Calculated properties

crystal	symmetry	method	result
Sr2Mg2Sb3	C2/m, no. 12	r²SCAN+rVV10	electron eff. mass (17° off the (100) normal) 0.30 m_0; electron effective mass along b 0.41 m_0; me* at 17° from c 4.2 m_0
KRhBeH6	P312, no. 149	r2SCAN	electron eff. mass (ab plane) 0.64 m_0; electron effective mass along the c axis 1.8 m_0
Tl6UO12	R-3	r2SCAN	electron eff. mass (ab plane) 0.38 m_0; electron effective mass along the c axis 0.28 m_0
Pb2WF8	P-1, no. 2	r²SCAN+U+rVV10	electron effective mass m* along a direction tilted 28° from the reciprocal axis b* 32 m_0; electron effective mass at 19° from [110] 33 m_0
C16H14Cl2O3	P21	r²SCAN+rVV10	electron effective mass along a 3.0 m_0; electron effective mass along the c axis 42 m_0
MnSb2O6	P-31m, no. 162	r²SCAN+U	electron eff. mass (ab plane) 0.30 m_0; electron effective mass along the c axis 0.40 m_0
CaMgVF6	P-31c	r²SCAN+U	electron eff. mass (ab plane) 0.56 m_0; electron effective mass along the c axis 0.58 m_0
Tl2RhF5	C2/c, no. 15	r2SCAN	electron effective mass along the c axis 0.77 m_0
CaBiPuO6	P-31c	r2SCAN	electron eff. mass (ab plane) 13 m_0
Se	Cc, no. 9	r²SCAN+rVV10	electron eff. mass (11° off the (100) normal) 0.65 m_0; me* at 11° from c 1.0 m_0; electron effective mass along b 5.7 m_0
K3PdH5	P4/mbm, no. 127	r2SCAN	electron eff. mass (ab plane) 1.3 m_0; electron effective mass along the c axis 0.89 m_0
MnInWO6	P42nm, no. 102	r²SCAN+U	electron eff. mass (ab plane) 4.2 m_0; electron effective mass along the c axis 5.0 m_0
Rb3Fe2Se4	Pnma, no. 62	r²SCAN+rVV10	electron effective mass along b 5.1 m_0; electron effective mass along a 9.8 m_0; electron effective mass along the c axis 12 m_0
Ag2MnF6	P-3, no. 147	r²SCAN+U	electron eff. mass (ab plane) 1.8 m_0; electron effective mass along the c axis 1.9 m_0
Mn2CrO4	C2/c	r²SCAN+U	electron effective mass along b 1.1 m_0; electron effective mass at 2° from the a axis 1.2 m_0; electron mass 2° off the ab-plane normal 5.1 m_0
wurtzite BeTe	P63mc, no. 186	r2SCAN	electron eff. mass (ab plane) 0.27 m_0; electron effective mass along the c axis 1.3 m_0